Computed values

InGaZnO4 with an amorphous structure, O atom (bonded to 2 In, 1 Ga and 1 Zn; 3.42 Å from the defect) at an O vacancy (charge 0; the missing O was bonded to 2 In and 1 Zn; nearest metals Zn at 1.7 Å, In at 1.8 Å, In at 2.2 Å, Zn at 2.7 Å and Zn at 3.1 Å) by r²SCAN (remark: such values missed their lab check; a learned potential made the glass) -> oxygen-17 quadrupolar coupling C_Q -2.69 MHz, electric field gradient asymmetry parameter 0.13